Simulation summary

Our DFT code (PBEsol) predicts that Si: the Si(001) surface with 1 Cl, 1 Ge and 3 H added, structure 973bad has an energy referenced to the starting point of -0.38 eV.

r²SCAN predicts that Heusler SnFeRu2 has a calculated Eg of 0.00 eV.

VASP (PBEsol with hybrid band edges) predicts that Si, doped with 10^18.8 cm⁻³ Ga, grown at 1200 °C with 10^−0.5 bar of hydrogen has a log₁₀ of the free-hole density nh in cm⁻³ of 18.71, a common logarithm of the solubility per cubic centimeter of 20.04 and a dopant supersaturation of -0.562 eV.

r²SCAN+rVV10 predicts that the (100) surface of Th(NH2)N [P21/c] has an E_vac − E_VBM of 3.79 eV.

r²SCAN gives the (001) face of Pd2BaP2 [P4/mmm] a surface formation energy of 0.71 J m⁻².

r²SCAN+rVV10 gives AuLaSi [P-6m2] a mean atomic volume of 23.2 Å3/atom.

Quantum ESPRESSO (PBE) predicts that ZB-BN of thickness 10 µm with 5 × 10¹⁶ dopants per cm³ (remark: an upper limit) has a common logarithm of the tunnelling current at the onset of breakdown of -20 A/cm².

r²SCAN gives Al2BaGe2 [I4/mmm] a density of 4.70 g/cc, a decomposition energy (negative if stable) of 11 meV per atom, a cohesion energy of 3.88 eV atom⁻¹ and a DOS(EF) of 0.19 per eV per atom.

r²SCAN+rVV10 gives the (100) face of NiLaSi [Cmce] (non-spin-polarized) an E_vac − EF of 1.82 eV.

r²SCAN gives TaON [I41md] a formation enthalpy of -2.11 eV atom⁻¹.

r²SCAN gives TlPd7H [F-43m] a net magnetic moment μ of 0.00 μB/atom.

r²SCAN gives Y2Mg2Nb3B12 [P-6m2] a mean atomic volume of 10.7 Å3/atom.

VASP (PBEsol with hybrid band edges) gives tantalum-doped WSe2 with a dopant concentration of 10^20.65 cm⁻³, annealed at 775 °C after growth at 1100 °C, an anion share of 0.65 and a hydrogen partial pressure of 10^−3 bar a log₁₀ of the free-hole density nh in cm⁻³ of 20.65, an acceptor transition level relative to the VBM of 0.158 eV, a common logarithm of the solubility per cubic centimeter of 20.84 and a dopant supersaturation of -0.125 eV.

r²SCAN gives Ba2Th3Ge4 [P-3m1] a net magnetic moment μ of 0.00 μB/atom.

HSE gives SnLuSbO6 [P312] a calculated minimum vertical gap between the valence and conduction bands of 4.81 eV.

r²SCAN+D4 predicts that RhThSb [F-43m] has a net magnetic moment μ of 0.00 μB/atom.

vdW-DF3-opt2 gives La3Te2I2 [R-3m] a mean atomic volume of 36.4 Å3/atom.

r²SCAN+rVV10 predicts that CdI2-type MgI2 [P-3m1] has a formation enthalpy of -1.22 eV atom⁻¹. When it is measured, the formation enthalpy is -87.5 kcal/mol (298 K).

r²SCAN predicts that Ag2Pd3S [P4132] has a rigidity modulus of 23 GPa and a modulus of elasticity of 66 GPa.

learned potential, on a structure that it relaxed and DFT didn't gives the (010) face of Os2W [P21/m] an adsorption energy of atomic nitrogen with the structure optimized and evaluated by a machine-learning potential of -1.33 eV, an adsorption energy of atomic oxygen with the structure optimized and evaluated by a machine-learning potential of -1.33 eV and a difference in adsorption energies Ead(N) − Ead(O) predicted by an ML potential on its own relaxed structures of 0.00 eV.

r²SCAN (on a learned potential's structures, which DFT didn't relax again where its forces were small, with any size correction from that potential's own relaxations) predicts that Co2CaO4 [P21/m] (ion: Ca, by: vacancy, directions: 1) has a Ca migration energy Em (vacancy mechanism) of 0.38 eV.

r²SCAN+rVV10 predicts that Pd3NaH2 [P-3m1] has a mean atomic volume of 12.0 Å3/atom.

r²SCAN+D4 predicts that beta-tellurium dioxide [Pbca] has a density of 5.73 g/cc and a decomposition energy (negative if stable) of -59 meV per atom. As measured, it has a density of 5.9 g/cm³ (orthorhombic, 298 K).

r²SCAN, against HSE06's band edges gives Ba on K's site in K2ZnF4 [I4/mmm] a depth of the impurity donor level below the bottom of the conduction band of 0.78 eV and an energy separation between the deepest defect level and the nearest band edge of 0.78 eV.

GGA-PBE gives FeZr2 [I4/mcm] a formation enthalpy of -0.15 eV atom⁻¹.

r²SCAN+rVV10 predicts that potassium hexafluoroplatinate(IV) [Pnnm] has a net magnetic moment μ of 0.00 μB/atom.

r²SCAN+rVV10 gives the (001) face of La2CO2 [C2/m] an E_vac − EF of 2.53 eV.

HSE06 with charge correction, and PBE+U band edges corrected to HSE06 gives Li–O in Al6Ga30N36 a defect energy level relative to the valence band maximum of 1.067 eV and an EPL of 1.98 eV.

Our DFT code (PBEsol) gives SiO2: α-quartz with 1 Al, 1 C and 3 H added, and 2 Si removed, in charge state −1, structure fe64de an energy referenced to the starting point of 0.26 eV.

r²SCAN+rVV10 gives Ga2Mg3S6 [R3] a density of 2.69 g/cc, a decomposition energy (negative if stable) of 73 meV per atom and a cohesion energy of 3.96 eV atom⁻¹.

r²SCAN predicts that Li5KO3 [P4/nmm] has a net magnetic moment μ of 0.00 μB/atom.

VASP (PBE) predicts that a 2H-C drift layer with a thickness of 10 µm and a doping concentration of 5×10¹⁶ cm⁻³ (remark: an upper limit) has a common logarithm of the tunnelling current at the onset of breakdown of -20 A/cm².